Simulation summary

Within transition-state theory on rev-vdW-DF2//r2SCAN+rVV10, the reaction pyridine → C5H4N* + H* (by C-H scission) on clean Pt(111) surface (1.07 nm² supercell, gas pressure 10 Pa) (remark: this method missed its lab check on sticking probabilities; assumes that the H is carried off; its electronic state is in doubt) is found to have a log10(r$_{net}$ / s⁻¹) per site at 150 °C, competing reactions neglected of 4.4, a log10(r$_{net}$ / s⁻¹) per site at 250 °C, competing reactions neglected of 4.4, a log10(r$_{net}$ / s⁻¹) per site at 350 °C, competing reactions neglected of 4.4 and a log10(r$_{net}$ / s⁻¹) per site at 450 °C, competing reactions neglected of 4.3.